Calculations on the reaction IrH(CO)4(g) + 9/2 O3(g) → Ir(s) + 4 CO2(g) + 9/2 O2(g) + 1/2 H2O(g) with r2SCAN+rVV10//rev-vdW-DF2 (remark: this method missed its lab check, putting depositions too far uphill) yield a ΔE_elec of reaction of -19.49 eV, a free energy change of the reaction at 200 °C, 1 bar of each gas of -21.27 eV, a free energy change of the reaction at 300 °C, 1 bar of each gas of -21.68 eV and a free energy change of the reaction at 400 °C, 1 bar of each gas of -22.08 eV.

With RPBE//rev-vdW-DF2, we obtain for the reaction 1/2 [RuF5]2(g) + 9/8 Si2H6(g) → RuSi(s) + 5/4 SiF4(g) + 27/8 H2(g) (remark: this method missed its lab check, putting depositions too far uphill) a ΔE_elec of reaction of -10.67 eV, a free energy change of the reaction at 200 °C, 1 bar of each gas of -12.26 eV, a free energy change of the reaction at 300 °C, 1 bar of each gas of -12.57 eV and a free energy change of the reaction at 400 °C, 1 bar of each gas of -12.87 eV.

Calculations on MoCl4 (g) + 4 HI (g) = Mo (s) + 2 I2 (g) + 4 HCl (g) with rev-vdW-DF2 (remark: this method missed its lab check, putting depositions too far uphill) yield a ΔE_elec of reaction of 0.50 eV, a free energy change of the reaction at 200 °C, 1 bar of each gas of 0.17 eV, a free energy change of the reaction at 300 °C, 1 bar of each gas of 0.09 eV and a free energy change of the reaction at 400 °C, 1 bar of each gas of 0.00 eV.

With r2SCAN+rVV10//rev-vdW-DF2, we obtain for the reaction Ru(CH2CHCHCH2)(PhEt)(g) + 12 NH3(g) → Ru(s) + 12 HCN(g) + 20 H2(g) (PhEt: ethylbenzene) (remark: this method missed its lab check, putting depositions too far uphill) a ΔE_elec of reaction of 28.42 eV, a free energy change of the reaction at 200 °C, 1 bar of each gas of 11.63 eV, a free energy change of the reaction at 300 °C, 1 bar of each gas of 9.09 eV and a free energy change of the reaction at 400 °C, 1 bar of each gas of 6.50 eV.